Calculated properties

- Mn2Rh3Ge, thin (010)-oriented layer, about 13 Å thick (on the ordered crystal's own axes): HSEsol electronic DOS in a window of about ±0.2 eV centered on the Fermi energy 0.285 states/eV per atom, spin polarisation of the electronic states near the Fermi level 12.77 %, highest spin magnetic moment among all atomic sites 4.384 μB
- InGa2Te4 (I-42m): PBEsol electronic DOS in a window of about ±0.2 eV centered on the Fermi energy 0.507 states/eV per atom
- SrTaIr2Al (No. 119), (100) slab, 8.4 Å film: mTASK electronic DOS in a window of about ±0.2 eV centered on the Fermi energy 0.627 states/eV per atom
- MgYAl (P63/mmc), (10-10) surface, 4.4 Å film: PBEsol electronic DOS in a window of about ±0.2 eV centered on the Fermi energy 1.093 states/eV per atom
- CaMgPt2Al (No. 119): PBEsol electronic DOS in a window of about ±0.2 eV centered on the Fermi energy 0.404 states/eV per atom
- CaPdGa2Ge (No. 107), (100) slab, 4.1 Å film: LDA (remark: doubtful) electronic DOS in a window of about ±0.2 eV centered on the Fermi energy 0.451 states/eV per atom
- BaRhGe3 (No. 107), (100) slab, 4.5 Å film: LDA electronic DOS in a window of about ±0.2 eV centered on the Fermi energy 0.719 states/eV per atom
- Ca5Ga (P4/mmm), (101) surface, 10.9 Å film: optB88-vdW electronic DOS in a window of about ±0.2 eV centered on the Fermi energy 1.081 states/eV per atom